{"formula": "Mg4 S4 Se1 Te1 Zn2", "sg": "Cm, monoclinic", "case": "[001], [010] shear strain component = +4.5%", "xc": "HSE06", "min. optical phonon freq. at Γ (imag. as negative) [cm⁻¹]": 62.91}